Within PET-MAD-S 1.6+D3(BJ) (machine-learned potential), ordered AlP0.5As0.5 [P-4m2] is found to have an atomic volume of 21.4 A^3/atom.
A 2D form of WNb3Te6S2 was studied in r²SCAN, where its formation energy per atom equals -0.59 eV/atom.
Within r2SCAN+rVV10, the (110) surface of rock-salt TaC [Fm-3m] (6.3 Å film) is found to have a density of electronic states g(E) within roughly 0.2 eV on either side of the Fermi level of 0.361 states/eV per atom.
A chlorine dopant on an oxygen site (Cl_{O}) (next to 2 Sn) in TiSnBa2O6 [P4mm] (1 in 24) was studied in SevenNet-l3i5 (machine-learned potential), where its energy of substitution equals 3.38 eV.
A (010)-oriented surface of Sn2NiPt [Pnnm] (3.5 Å film) was studied in PBE, where its work function equals 4.42 eV.
A (010)-oriented surface of TiZrHfN3 [Imm2] (4.4 Å film) was studied in r²SCAN, where its density of electronic states g(E) within roughly 0.2 eV on either side of the Fermi level equals 0.508 states/eV per atom.
A neutral vacancy on the selenium sublattice (V_{Se}) (next to 1 Pt and 2 Ti) in PtTiSe2Te2 [Pm] (24-atom cell) was studied in PBE+D3(BJ), where its average outward movement of the atoms coordinating the defect site equals 0.121 Å and its maximum change in position of a host atom equals 0.220 Å.
Within PBEsol, a neutral arsenic-on-cadmium antisite defect (As_{Cd}) (4-fold site) in Cd2AsBr [P3m1] (36-atom cell) is found to have an average outward movement of the atoms coordinating the defect site of -0.034 Å and a maximum change in position of a host atom of 0.385 Å.